* cubic diamond (carbon), pair made of hydrogen in an interstitial position and a substitutional boron impurity, net charge 0, C1 with pseudo-Cs symmetry: PBEsol at r2SCAN's lattice H–C bond length at the defect 1.204 Å, B–H bond length at the defect 1.199 Å
* 4H-SiC (space group P63mc), C on Si's site next to interstitial H, 4H polytype, charge +1, Cs symmetry: RPBE at r2SCAN's lattice shortest H–C bond length at the defect (96-site supercell, single k-point) 1.097 Å, average C–C bond length over 3 bonds to the defect C in a 96-site supercell with one k-point 1.537 Å
* 2H-molybdenum disulfide (space group P63/mmc), pair made of hydrogen in an interstitial position and sulfur-site carbon, 2H, expt. lattice, q = -1, defect point group C_3v: hybrid DFT (HSE06) H–C bond length at the defect 1.089 Å